Computed values

Within HSE06, SrIr2GaSn (space group Cmme, no. 67) is found to have a density of states within about 0.4 eV of the Fermi level of 0.334 states/eV per atom.
Ca2Pd4AgSb3 (space group P-4m2, no. 115) was studied in TM, where its density of states within about 0.4 eV of the Fermi level equals 0.451 states/eV per atom.
The neutral hydrogen interstitial in CeMnSi (space group P4/nmm, no. 129) (simulation box of 24 atoms) was studied in GGA-PBEsol, where its density of states within about 0.4 eV of the Fermi level equals 1.859 states/eV per atom, its spin polarisation near the Fermi level equals -4.64 %, its net spin moment of the cell equals 1.47 μB and its largest spin moment on one atom equals 0.693 μB.
Within GGA-PBEsol, a substitutional gallium impurity at the aluminum site in LaIrAl (space group P-62m, no. 189) (Ga doping level: 16.7%) is found to have a density of states within about 0.4 eV of the Fermi level of 0.685 states/eV per atom.
Se substituting for In in Bi2Te3-type In2Te3 (space group R-3m) (1 in 14) was studied in r²SCAN, where its density of states within about 0.4 eV of the Fermi level equals 0.228 states/eV per atom.
TiCu3AgAl (space group Amm2) was studied in OFR2, where its density of states within about 0.4 eV of the Fermi level equals 0.341 states/eV per atom.
Within r²SCAN, a substitutional barium impurity at the strontium site in strontium disilicide (SrSi2) (space group R-3m, no. 166) (1/8 substitution) is found to have a density of states within about 0.4 eV of the Fermi level of 0.166 states/eV per atom.
The neutral molybdenum vacancy in Mo6PtGa (space group Pm-3, no. 200) (simulation box of 32 atoms) was studied in MS-PBEl, where its density of states within about 0.4 eV of the Fermi level equals 0.744 states/eV per atom.
A substitutional indium impurity at the aluminum site in Ti5Al2C3 MAX phase (In doping level: 25%) was studied in GGA-PBEsol, where its density of states within about 0.4 eV of the Fermi level equals 0.351 states/eV per atom.
1T-palladium ditelluride was studied in LDA, where its density of states within about 0.4 eV of the Fermi level equals 0.500 states/eV per atom.
CsYbS2 (space group P63/mmc, no. 194) was studied in r²SCAN, where its density of states within about 0.4 eV of the Fermi level equals 2.661 states/eV per atom.
Within GGA-PBEsol, a substitutional titanium impurity at the niobium site (site 2 of 2) in NbRh (space group Pmma, no. 51) (1/12 substitution) is found to have a density of states within about 0.4 eV of the Fermi level of 0.895 states/eV per atom.
Ba2LaO3 (space group C2/m, no. 12) was studied in TM, where its density of states within about 0.4 eV of the Fermi level equals 0.272 states/eV per atom.
BaMg2AgGe (space group I4mm) was studied in r²SCAN, where its density of states within about 0.4 eV of the Fermi level equals 0.418 states/eV per atom.
Within r2SCAN+SOC, a substitutional aluminum impurity at the platinum site (next to 1 Au, 10 Pt and 1 Sn) in Pt4AuSn (space group P21/m, no. 11) (1/16 substitution) is found to have a density of states within about 0.4 eV of the Fermi level of 0.436 states/eV per atom.
Within r²SCAN, Ga substituting for Zn in Y3ZnN (space group Pnma) (1 in 8) (remark: doubtful: the average over energy may be far from the value at the Fermi level itself, and can even change the other way) is found to have a density of states within about 0.4 eV of the Fermi level of 0.321 states/eV per atom.
AgCu2SbTe4 (space group I-42m, no. 121) was studied in HSE06, where its density of states within about 0.4 eV of the Fermi level equals 0.102 states/eV per atom.
A neutral Pt-on-Cu antisite (site 1 of 6) in Pt2Cu3 (space group Pm) (30-atom cell) was studied in r2SCAN+SOC, where its density of states within about 0.4 eV of the Fermi level equals 0.585 states/eV per atom.
A substitutional ruthenium impurity at the zirconium site (8-fold site) in Mn5Si3-type Zr5Si3 (Ru doping level: 5%) was studied in HSE06, where its density of states within about 0.4 eV of the Fermi level equals 0.430 states/eV per atom.
A neutral Cu-on-Pt antisite (next to 10 Cu and 2 Pt) in Pt3Cu5 (space group Cmmm) (32-atom cell) was studied in GGA-PBEsol, where its density of states within about 0.4 eV of the Fermi level equals 0.650 states/eV per atom.
P-Ti3AlC was studied in r2SCAN-L, where its density of states within about 0.4 eV of the Fermi level equals 0.691 states/eV per atom.
Neutral silver on the calcium site in CaAgCu4 (space group F-43m, no. 216) (simulation box of 24 atoms) was studied in HSE03, where its density of states within about 0.4 eV of the Fermi level equals 0.279 states/eV per atom.
Within HSE06, neutral tungsten on the rhodium site (site 1 of 2) in MgWRh6 (space group P4/mmm, no. 123) (simulation box of 32 atoms) is found to have a density of states within about 0.4 eV of the Fermi level of 0.515 states/eV per atom.
A neutral Ca vacancy in Ca3Ru4Ga4 (space group I-43m) (33-atom cell) was studied in r²SCAN, where its density of states within about 0.4 eV of the Fermi level equals 0.682 states/eV per atom.
Sc3Rh4Zn (space group R-3m, no. 166) was studied in GGA-PBEsol (remark: doubtful: the k-mesh, or the interpolation on it, may be too coarse), where its density of states within about 0.4 eV of the Fermi level equals 0.320 states/eV per atom.
Within WC, Zr7TaAu2C4As2 (space group Cm, no. 8) (two solute atoms near each other) is found to have a density of states within about 0.4 eV of the Fermi level of 0.522 states/eV per atom.
In2Ga2STe3 (space group R3m, no. 160) was studied in HSE06, where its density of states within about 0.4 eV of the Fermi level equals 0.313 states/eV per atom.
I substituting for Te (next to 3 Cu and 1 Ga) in CuGaTe2 (space group P3m1) (1 in 18) was studied in GGA-PBEsol (remark: doubtful: the average over energy may be far from the value at the Fermi level itself, and can even change the other way), where its density of states within about 0.4 eV of the Fermi level equals 0.257 states/eV per atom.
Within HISS, a substitutional barium impurity at the strontium site (14-fold site) in Sr3CuSn3 (space group P-1, no. 2) (1/12 substitution) is found to have a density of states within about 0.4 eV of the Fermi level of 0.244 states/eV per atom.
Within HSE06, Pt2PdAl (space group Fmmm, no. 69) is found to have a density of states within about 0.4 eV of the Fermi level of 0.411 states/eV per atom.
A substitutional iron impurity at the bismuth site in Sr3BiO6 (space group R-3, no. 148) (1/4 substitution) was studied in r²SCAN, where its density of states within about 0.4 eV of the Fermi level equals 0.514 states/eV per atom, its spin polarisation near the Fermi level equals -56.47 %, its net spin moment of the cell equals 6.999 μB and its largest spin moment on one atom equals 2.346 μB.
A neutral Pt vacancy (10-fold site) in YPt5As (space group P4/mmm) (28-atom cell) was studied in GGA-PBEsol, where its density of states within about 0.4 eV of the Fermi level equals 0.287 states/eV per atom.